Calculated properties

gas-phase electron-impact dissociative ionization FeF2 + e⁻ → F⁺ + FeF + 2e⁻ by ωB97M-V//ωB97X-D3(BJ) (remark: not checked against measurements; a ground state's spin is unsure) => thermochemical threshold energy at 0 K 23.24 eV
CH2NH2⁻ + CH2NH2 channel of DEA to gaseous H2NCH2CH2NH2, parent molecule: ethylenediamine by PBE0-D3(BJ)//ωB97X-D3(BJ) (remark: not checked against measurements) => thermochemical threshold energy at 0 K 3.73 eV
reaction RuFCl2(g) + e⁻ → RuCl2⁺(g) + F⁻(g) + e⁻ by r²SCAN-D4//ωB97X-D3(BJ) (remark: not checked against measurements) => thermochemical threshold energy at 0 K 9.84 eV
the gas-phase dissociative electron attachment e⁻ + TiOBr2 → TiBr2 + O⁻ by PBE0-D3(BJ)//ωB97X-D3(BJ) (remark: not checked against measurements) => thermochemical threshold energy at 0 K 4.91 eV
reaction CoCl2(PH3)(g) + e⁻ → CoCl(PH3)⁺(g) + Cl⁻(g) + e⁻ by r²SCAN-D4//ωB97X-D3(BJ) (remark: not checked against measurements) => thermochemical threshold energy at 0 K 7.70 eV
gas-phase dissociative electron attachment e⁻ + MoO2Cl(OiPr) → MoO2(OiPr) + Cl⁻ by ωB97M-V//ωB97X-D3(BJ) (remark: not checked against measurements) => thermochemical threshold energy at 0 K 0.64 eV
gas-phase dissociative electron attachment e⁻ + Hf(SiMe3)Cl3 → HfCl3⁻ + SiMe3 by ωB97M-V//ωB97X-D3(BJ) (remark: not checked against measurements) => thermochemical threshold energy at 0 K 1.41 eV
gas-phase ion-pair formation e⁻ + Ir(Me-amd)(C2H4)2 → Ir(C2H4)2⁺ + Me-amd⁻ + e⁻, Me-amd: N,N'-dimethylacetamidinato by r²SCAN-D4//ωB97X-D3(BJ) (remark: not checked against measurements; a ground state's spin is unsure) => thermochemical threshold energy at 0 K 9.27 eV
dissociative electron ionisation of an isolated C2HF5 molecule into CHF2CF2⁺, atomic fluorine and 2 outgoing electrons, parent molecule: pentafluoroethane by r²SCAN-D4//ωB97X-D3(BJ) => thermochemical threshold energy at 0 K 14.20 eV
electron-induced heterolysis Al(CF3)Cl → AlCl⁺ + CF3⁻ in the gas phase by ωB97M-V//ωB97X-D3(BJ) (remark: not checked against measurements) => thermochemical threshold energy at 0 K 8.63 eV
gas-phase ion-pair formation e⁻ + CHCl=CHCl → CHClCH⁺ (rearranged) + Cl⁻ + e⁻, parent molecule: (Z)-1,2-dichloroethylene by r²SCAN-D4//ωB97X-D3(BJ) (remark: not checked against measurements) => thermochemical threshold energy at 0 K 8.35 eV
gas-phase ion-pair formation e⁻ + TaF4(OiPr) → TaF3(OiPr)⁺ + F⁻ + e⁻ by r²SCAN-D4//ωB97X-D3(BJ) (remark: not checked against measurements) => thermochemical threshold energy at 0 K 9.17 eV
reaction OsF3(g) + e⁻ → OsF2⁺(g) + F⁻(g) + e⁻ by ωB97M-V//ωB97X-D3(BJ) (remark: not checked against measurements) => thermochemical threshold energy at 0 K 10.49 eV
gas-phase dissociative electron attachment e⁻ + GaMe(AsH3) → Ga(AsH3) + CH3⁻ by CCSD(T)//ωB97X-D3(BJ) (remark: not checked against measurements) => thermochemical threshold energy at 0 K 2.58 eV
dissociative electron capture by gaseous AlOCl to give AlCl⁻ and atomic oxygen by CCSD(T)//ωB97X-D3(BJ) (remark: not checked against measurements) => thermochemical threshold energy at 0 K 4.20 eV
gas-phase dissociative electron attachment e⁻ + AlMe(NMe2)2 → Al(NMe2)2⁻ + CH3 by r²SCAN-D4//ωB97X-D3(BJ) (remark: not checked against measurements) => thermochemical threshold energy at 0 K 2.26 eV